DFT results

formula	space group	case	functional	result
ZnIn2SiN4	P-42m	-	r2SCAN meta-GGA	calculated density 6.19 g/cm³; E_hull (compound itself excluded from the hull) 127 meV/atom; E_coh 4.17 eV/atom
Cr6C	C2/m	-	r2SCAN meta-GGA	calculated density 6.67 g/cm³; E_hull (compound itself excluded from the hull) 24 meV/atom; E_coh 4.05 eV/atom; D(EF) 0.23 per eV per atom
TiRu2	P21/m	-	r2SCAN meta-GGA	calculated density 9.77 g/cm³; E_hull (compound itself excluded from the hull) 48 meV/atom; E_coh 6.27 eV/atom; D(EF) 0.48 per eV per atom
Cu5InO4	P21/c	-	r2SCAN meta-GGA	calculated density 6.56 g/cm³; E_hull (compound itself excluded from the hull) 68 meV/atom; E_coh 4.10 eV/atom; D(EF) 0.02 per eV per atom
Cs2Se2O7	P1	-	r2SCAN meta-GGA	calculated density 3.57 g/cm³; E_coh 3.59 eV/atom
MnRh2O5H	P-6m2	-	r²SCAN+rVV10	calculated density 6.43 g/cm³; E_hull (compound itself excluded from the hull) 73 meV/atom; E_coh 4.79 eV/atom
Sc5C2	P-3m1	no spin	r2SCAN meta-GGA	calculated density 3.14 g/cm³; E_coh 5.54 eV/atom; D(EF) 0.848 per eV per atom
Co4Pd	R-3m	-	r²SCAN+rVV10	calculated density 9.77 g/cm³; E_hull (compound itself excluded from the hull) 91 meV/atom; E_coh 4.80 eV/atom; D(EF) 0.80 per eV per atom